Al adatom on free-standing 1H-WSe2 monolayer with a WSe_6 vacancy, one W removed with all six nearest Se, at its landing site
functional: r²SCAN+rVV10
Al Bader charge: 0.55 e
μ_Al (Hirshfeld): 0.01 μ_B
net spin moment: 3 μ_B
shortest Al-W distance: 3.02 angstrom

H2O2 adsorbed on a free sheet of graphene, coverage 0.77 per nm², intact
functional: r²SCAN+rVV10
E_def(surface): 0.00 eV
deformation energy of the adsorbate: 0.00 eV
interaction energy of the deformed adsorbate and surface: -0.21 eV
dispersion component of the adsorption energy from the nonlocal correlation functional: -0.10 eV
change in zero-point vibrational energy on adsorption: 0.02 eV
top harmonic vibrational wavenumber of the adsorbate: 3750 cm⁻¹

TaCl5 on 1 ML H-capped Si(111) (one H atop each top Si), adsorbed without dissociation, 0.87/nm²
functional: rev-vdW-DF2//r²SCAN+rVV10
remark: not checked against measurements
ΔE_ads (negative means binding): -0.40 eV

amorphous-phase Ga2O3, O atom (bonded to 3 Ga; 2.63 Å from the defect) at interstitial H (charge +1; as a hydroxyl; nearest metals Ga at 2.4 Å, Ga at 2.5 Å, Ga at 2.7 Å, Ga at 3.1 Å and Ga at 3.3 Å)
functional: HSE06 on r²SCAN geometries
remark: such values missed their lab check; a learned potential made the glass; includes a lasting rearrangement of the glass
C_Q(¹⁷O): 5.79 MHz

low-cristobalite SiO2 (101) facet terminated by single silanols at 4.9/nm², O atom (bonded to C and Nb; one of 5 alike) of intact adsorbed Nb(OEt)5, coverage 0.61 × 10¹⁴ cm⁻²
functional: HSE06 ΔSCF on r²SCAN+rVV10 geometries
remark: its lab check passed, but had no case like this
EB(O 1s) (adsorbate-free surface E_vac = 0, calibrated to one experimental line): 536.27 eV
O 1s chemical shift referenced to the substrate's own O 1s line: -1.69 eV

a 3-atom Pt cluster on bare AlN(10-10), unreacted with the surface
functional: r²SCAN+rVV10
remark: this method missed its lab check
energy of the heaped or upright form less the flat-lying form: 0.86 eV

4H-silicon carbide, oxygen dopant on a carbon site paired with a silicon-site vacancy, 4H polytype, charge +1, spin 3/2, on the hexagonal site of C and the quasi-cubic site of Si, about Cs symmetry, nucleus: C with 3 Si at 1.84 to 1.85 Å, with the most spin, mean of 3 alike
functional: r²SCAN on HSE06 geometries
remark: a state with opposed spins is lower; not HSE06's ground state; in a test radical the isotropic part was over 25% off the all-electron value
¹³C Fermi contact term a: 51.4 MHz
dipolar ¹³C hyperfine coupling constant T (A∥ = a_iso + 2T): 21.6 MHz

rhombohedral LaAlO3 (R-3c), B migration by the interstitial mechanism, path: the lowest for long-range travel within one plane, charge +3
functional: hybrid DFT (HSE06)
remark: not checked against measurements
barrier height for migration: 1.67 eV

bare RuAl(110), surface Ru atom (bonded to 6 Al and 4 Ru, and to N of the adsorbate; 0.2 Å above the adsorbate-free surface's top heavy atom) beside reacted N2O (split into N2 (on Ru) and O (on Al and Ru)), coverage 1.00 per nm²
functional: r²SCAN+rVV10
remark: other products may be lower
shortest Ru-Al bond distance: 2.49 angstrom
longest Ru–Al bond length: 2.70 angstrom
smallest bonded Ru–Ru distance: 3.01 angstrom
maximum bond distance r_max(Ru–Ru): 3.12 angstrom
interatomic distance of the Ru-N bond (substrate to adsorbate): 1.96 angstrom

one molecule of CO2 on a suspended single-layer h-BN nanosheet with a V6 pore (one hexagon removed) whose 6 edge atoms are each decorated with one H, chemisorbed
functional: r²SCAN+rVV10
remark: bonds of the sheet break open; the molecule pulls one of the sheet's atoms from its place; one such state, which may not be the lowest
center-of-mass height h_COM measured from the sheet midplane: 1.63 angstrom
centre-of-mass distance from the centre of the defect measured parallel to the sheet: 1.06 angstrom
acute angle between the molecule's axis and the sheet's normal: 59 degrees
molecular Bader charge: -0.94 e
shortest O(molecule)–B(sheet) distance: 1.42 angstrom
shortest C(molecule)–H(sheet) distance: 1.10 angstrom

dissociative ionization of gas-phase CrOF3 by electron impact to give CrOF2⁺ + F + 2e⁻
functional: r²SCAN-D4//ωB97X-D3(BJ)
remark: not checked against measurements; the double hybrid and the other functionals disagree
thermodynamic threshold energy at 0 K: 14.84 eV

a-In-Ga-O (cation ratio In:Ga = 1:2), Ga atom (neighbours O at 1.88, 1.90, 1.94 and 2.13 Å; nearest metal In at 3.00 Å; 1.93 Å from the defect) at an O vacancy (charge +1; the missing O was bonded to 1 In and 2 Ga; nearest metals Ga at 1.5 Å, Ga at 1.9 Å, In at 2.4 Å, Ga at 3.5 Å and Ga at 3.5 Å)
functional: LAK on r²SCAN geometries
remark: a learned potential made the glass; this form is never the stable one in HSE06
atomic s spin population ρs in the PAW sphere: 0.024 electrons
α minus β p-electron population in the atom's PAW sphere: 0.040 electrons
d-orbital spin population in the atom's PAW sphere: 0.012 electrons

a-In-Ga-O (cation ratio In:Ga = 1:1), Ga atom (bonded to 4 O; 3.69 Å from the defect) at an O vacancy holding one H (charge -1; as H on metal; the missing O was bonded to 2 In and 1 Ga; nearest metals In at 1.8 Å, In at 2.1 Å, Ga at 2.1 Å, In at 3.7 Å and Ga at 3.7 Å)
functional: LAK on r²SCAN geometries
remark: such values missed their lab check; a learned potential made the glass; metals trap two of the electrons, and in HSE06 such forms are almost never as stable as charge +1; the sign means little, as η is near 1
nuclear quadrupole coupling constant C_Q of ⁷¹Ga: -4.4 MHz

gas-phase reaction ZrMe(OMe)3 → ZrMe(OMe)2 + OMe
functional: a collision-limit estimate on r²SCAN-D4//PBE0-D3(BJ)
remark: not checked against measurements
log10 of the upper limit to the high-pressure-limit rate constant (s⁻¹) at 200 °C: -32.2
log10 of the upper limit to the high-pressure-limit rate constant (s⁻¹) at 300 °C: -23.1
log10 of the upper limit to the high-pressure-limit rate constant (s⁻¹) at 400 °C: -16.7

the reaction CH2C(O)CC(C)O* + O* → CHC(O)CC(C)O* + OH* on Mo(321)
functional: harmonic transition-state theory on rev-vdW-DF2
remark: this method missed its lab check on barriers
log10 of the forward rate constant in site⁻¹ s⁻¹ at 200 °C and unit coverages: 1.7
log10 of the forward rate constant in site⁻¹ s⁻¹ at 300 °C and unit coverages: 3.7
log10 of the forward rate constant in site⁻¹ s⁻¹ at 400 °C and unit coverages: 5.1
log10 of the backward rate constant in site⁻¹ s⁻¹ at 300 °C and unit coverages: 5.1

pair of neutral Ne and In atoms in vacuum, lowest electronic state obtained, classical binary collision, repulsive part of the potential only, energy in the centre-of-mass frame
functional: scalar-relativistic Hartree-Fock
remark: not checked against measurements
momentum-transport cross section for collisions at 100 eV: 3.48 Å²
momentum-transport cross section for collisions at 300 eV: 2.04 Å²
momentum-transport cross section for collisions at 1000 eV: 0.996 Å²
momentum-transport cross section for collisions at 3000 eV: 0.467 Å²

MnP-type nickel monosilicide, vacancy-assisted diffusion of substitutional boron on silicon sites, path: the lowest for long-range travel along one line
functional: DFT (r2SCAN)
remark: a rival form or path lies close; not checked against measurements
lowest principal value of the elastic dipole difference, saddle point minus orientation-averaged ground state (positive = expansive): -0.4 eV
intermediate principal value of the saddle-point elastic dipole tensor relative to the orientation-averaged ground state (positive = expansive): 4.0 eV
highest principal value of the activation elastic dipole tensor (saddle point minus orientation-averaged ground state, positive for expansion): 5.6 eV

a regular Si-Si bond near the interface of SiO2 on Si(001) (model 3), 1.6 Å into the Si from interface 1, total charge +1, reaction: Si-H-Si → Si-Si + H on a nearby anion
functional: DFT (r2SCAN)
remark: one path at one site in one model; the products have a lower arrangement; not checked against measurements
reverse energy barrier: 0.72 eV
reaction energy: 0.70 eV

reactant complex of the gas-phase oxygen transfer Ir(EtCp) + N2O → IrO(EtCp) + N2, triplet state
functional: ωB97X-D3(BJ)
N–O distance (bond broken in the reaction): 1.21 angstrom
N-O Mayer bond order (bond broken by the reaction): 1.68
Ir–O distance (bond formed in the reaction): 4.09 angstrom
Mayer bond order of the Ir–O bond formed in the reaction: 0.08

Br_Co defect 3.0 Å beneath the Co/Si-terminated (100) surface of CoSi
functional: rev-vdW-DF2
remark: metastable, as a structure with a displaced host atom lies over 1 eV lower
Br height above the topmost atoms of the clean surface: -2.45 angstrom
displacement Δr of Br from its nominal lattice site: 0.75 angstrom
shortest Br–Co distance: 2.33 angstrom
shortest Br–Si distance: 2.43 angstrom
Bader charge of the bromine atom: -0.54 e
maximum atomic displacement d_max in the host: 0.92 angstrom

gas-phase reaction SiCl3CH2CHCH2 → SiCl3CHCHCH2 + H
functional: optB88-vdW//PBE0-D3(BJ)
remark: not checked against measurements
reaction enthalpy at 298 K: 345.5 kJ/mol

bare TiN(100) surface, MoO2Br2 adsorbed on a full inhibitor layer of acetic acid (bound by AcOH → C2H3O2* + ½ H2; 5.6 per nm²), simulation cell cross-section 1.78 nm²
functional: r²SCAN+rVV10
remark: not checked against measurements; the adsorbed precursor is ionized, so this holds only at about one per cell
E_ads of the molecule (negative = bound): -0.87 eV

a-In-Zn-O (cation ratio In:Zn = 1:1), In atom (neighbours O at 2.10, 2.18, 2.18, 2.19, 2.27 and 2.42 Å; nearest metal In at 3.23 Å; 3.53 Å from the defect) at an O vacancy (charge +2; the missing O was bonded to 3 In and 1 Zn; nearest metals In at 2.1 Å, Zn at 2.5 Å, In at 2.6 Å, In at 2.6 Å and In at 3.5 Å)
functional: HSE06 ΔSCF on r²SCAN geometries
remark: not checked against measurements; a learned potential made the glass; includes a lasting rearrangement of the glass; without the cell's charged background, about 0.2 eV higher per unit of positive charge
In 3d chemical shift in binding energy, referenced to the average of all In sites in the defect-free film: -0.34 eV

zincblende indium(III) arsenide, carbon dopant on an indium site, net charge +1 per defect, number density 1 x 10^20/cm^3, scattering by free charge carriers excluded
functional: PBEsol (partly with r²SCAN force constants) + T-matrix and Boltzmann transport
remark: the same calculation in r2SCAN missed its lab check on dopants that give free carriers; the defect's scattering is probably a little low; from a small supercell, whose images affect the defect strongly; the host's gap nearly or wholly closes in this functional
mean inverse phonon lifetime at 0.5 THz from defect-induced force-constant changes alone: 0.053 ns⁻¹
mean inverse phonon lifetime at 1 THz from defect-induced force-constant changes alone: 4.7 ns⁻¹
mean inverse phonon lifetime at 1.5 THz from defect-induced force-constant changes alone: 67 ns⁻¹
mean inverse phonon lifetime at 2 THz from defect-induced force-constant changes alone: 84 ns⁻¹

wurtzite gallium(III) nitride, hydrogen in an interstitial position, charge -1, C3v symmetry, atom: the defect's H, with 3 Ga as neighbours
functional: DFT (r2SCAN)
maximum eigenvalue of the atom's 3×3 on-site Hessian block (all other atoms frozen): 7.72 eV/Å²
self-force constant along the middle principal axis with the rest of the lattice frozen: 7.56 eV/Å²
on-site force constant along the softest direction (all other atoms fixed): 5.60 eV/Å²
harmonic ZPE(H) − ZPE(D): 74 meV

unsupported w-ZnO(10-10) film (P6_3mc, 4 cation layers), bare surfaces
functional: r²SCAN+rVV10
remark: this method missed its lab check
Δd_1,2/d_bulk (cation layers counted from the surface, average of both surfaces): -3.6 %
Δd_2,3/d_bulk (cation layers counted from the surface, average of both surfaces): -1.1 %

Ca-doped wurtzite ZnO with Ca on 33.3% of cation sites, unstressed, one Zn32Ca16O48 SQS, +P to −P along the lowest unconstrained path located, 48 f.u. switched
functional: r²SCAN+rVV10
remark: not checked against measurements
energy barrier for polarization reversal: 35.3 meV per formula unit

an isolated pair of neutral Co and Hg atoms, lowest electronic state found, positive if the Hg end is positive
functional: scalar-relativistic r²SCAN
dipole moment at a separation of 1.4 Å: 0.40 D
dipole moment at a separation of 1.5 Å: 0.47 D
dipole moment at a separation of 1.6 Å: 0.29 D
dipole moment at a separation of 1.8 Å: 0.18 D
dipole moment at a separation of 2 Å: 0.19 D
dipole moment at a separation of 2.2 Å: 0.22 D

monoclinic (P21/c) Hf0.5Zr0.5O2 with Ti on 6.25% of the cation sites, clamped to the polar phase's (001) plane at -2% biaxial strain, in its own lowest orientation, one quasi-random Hf15Zr15Ti2O64 cell
functional: DFT (r2SCAN)
remark: not checked against measurements
mean static dielectric constant at fixed strain: 19.2
out-of-plane static permittivity at fixed strain, long axis along the film normal and twofold axis in plane: 16.1
mean optical dielectric constant: 4.85
minimum principal static dielectric constant (clamped, constant strain): 15.6
intermediate principal static dielectric constant at constant strain: 20.6
largest principal static dielectric constant at fixed strain: 21.4

In-doped wurtzite Ga0.75Sc0.25N with In on 12.5% of cation sites, stress-free, one Ga30Sc12In6N48 SQS, homogeneous ferroelectric reversal along the path through the layered-hexagonal nonpolar reference
functional: DFT-LDA
remark: not checked against measurements
energy barrier for polarization reversal: 234.8 meV per formula unit
ΔE between final and initial polarization states, E_final − E_initial, with dopants kept on their original sites: 3.8 meV per formula unit
half of the polarisation reversal 2P_s along the c-axis: 120.7 μC/cm2

Ge(110) slab with H atoms on the remaining surface sites, band of the symmetric Ge-H stretch of GeH3 bonded to Ge (one mode per cell) at the reacting site after the step GeH4(g) → GeH3* + H* (at two bonded surface atoms (bare Ge and bare Ge)), supercell cross-section 1.4 nm²
functional: r²SCAN+rVV10
remark: not checked against measurements; this method's intensities are noisy on Si and Ge, and weak ones by twofold or more; the product may have lower forms
out-of-plane IR intensity per cell: 44 km/mol

cubic RuTi (Pm-3m, no. 221), vacancy-mediated migration of molybdenum, occupying the Ti lattice site, associated with a missing Ti atom
functional: RPBE on r²SCAN geometries
remark: not checked against measurements
solute–vacancy binding energy (positive = attractive): 0.22 eV